- hexagonal W2Fe3Si in P6_3/mmc, no. 194, hafnium replacing tungsten, 8.33% Hf substitution: DFT-PBEsol DOS near E_F (about ±0.4 eV) 1.081 states/eV per atom, degree of spin polarisation around E_F -26.69 %, net magnetic moment of the simulation cell (spin only) 25.3 μB, max. atomic spin moment m_s 1.440 μB
- Nb2GaC MAX phase in P63/mmc, Cl substituting for C, 1 in 8: DFT (LDA) DOS near E_F (about ±0.4 eV) 0.484 states/eV per atom
- trigonal AgMnSe2 in P-3m1, no. 164, neutral selenium monovacancy, periodic cell with 36 atoms: r²SCAN+rVV10 DOS near E_F (about ±0.4 eV) 0.363 states/eV per atom, degree of spin polarisation around E_F 78.58 %, net magnetic moment of the simulation cell (spin only) 36.19 μB, max. atomic spin moment m_s 4.238 μB
- tetragonal Ta4CoSi in I422, no. 97, neutral tantalum monovacancy, periodic cell with 24 atoms: DFT-PBEsol DOS near E_F (about ±0.4 eV) 0.879 states/eV per atom
- TaNbCu2Al2 in Amm2, neutral Al-on-Cu antisite (site 2 of 3), 36-atom cell: rev-vdW-DF2 DOS near E_F (about ±0.4 eV) 0.590 states/eV per atom
- tetragonal WRh2Al in P4/mmm, no. 123: DFT-r2SCAN DOS near E_F (about ±0.4 eV) 0.350 states/eV per atom, Hill shear modulus 154.1 GPa, E_VRH 386.9 GPa, elastic stiffness constant C11 521.0 GPa, elastic stiffness constant C12 109.5 GPa, elastic stiffness constant C13 178.2 GPa
- tetragonal SrAcFeO4 in I4mm, no. 107: DFT-r2SCAN DOS near E_F (about ±0.4 eV) 0.141 states/eV per atom, degree of spin polarisation around E_F -56.54 %, max. atomic spin moment m_s 3.873 μB
- TaMoN in P4/nmm: r²SCAN-L DOS near E_F (about ±0.4 eV) 0.245 states/eV per atom
- hexagonal CaNb6Sn6 in P6/mmm, no. 191, indium replacing tin (site 1 of 3), 1/12 substitution: rVV10 DOS near E_F (about ±0.4 eV) 0.594 states/eV per atom
- Sn3S3Se2Te in P1, Bi substituting for Te, 1 in 4: rVV10 DOS near E_F (about ±0.4 eV) 0.254 states/eV per atom
- hexagonal W2MoCrN4 in P-6m2, no. 187, neutral carbon interstitial defect, periodic cell with 32 atoms: r²SCAN+SOC DOS near E_F (about ±0.4 eV) 0.493 states/eV per atom
- monoclinic Y4CNSe2 in P2/m, no. 10, boron replacing nitrogen, 1/4 substitution: r²SCAN+SOC DOS near E_F (about ±0.4 eV) 0.176 states/eV per atom
- tetragonal Ti3Pd5 in P4/mmm, no. 123, nickel replacing titanium (next to 9 Pd and 5 Ti), 1/12 substitution: DFT-PBEsol DOS near E_F (about ±0.4 eV) 0.699 states/eV per atom
- rhombohedral RuNbO4 in R-3m, no. 166: vdW-DF-C09 DOS near E_F (about ±0.4 eV) 0.752 states/eV per atom
- monoclinic La2PdGe2 in C2/m, no. 12, neutral palladium on the lanthanum site (8-fold site), periodic cell with 30 atoms: DFT-PBEsol DOS near E_F (about ±0.4 eV) 0.600 states/eV per atom
- monoclinic Nb10Mo in C2/m, no. 12, neutral niobium monovacancy (site 4 of 5), periodic cell with 33 atoms: DFT-PBEsol DOS near E_F (about ±0.4 eV) 1.252 states/eV per atom